{"compound": "bixbyite In2O3", "space_group": "Ia-3", "system": "Ge on In's site next to N on O's site, charge +1, spin 1/2, on the In site with 6 O at a mean 2.18 Å, about C1 symmetry, nucleus: In with 5 O at 2.14 to 2.22 Å and 1 N at 2.21 Å, 2.21 Å from the atom with the most spin", "method": "HSE06", "remark": "this charge is never the stable one; the isotropic part lacks core polarization", "indium-115 isotropic HFC constant [MHz]": -158, "anisotropic ¹¹⁵In hyperfine interaction constant b (A∥ = a + 2b) [MHz]": -1.04}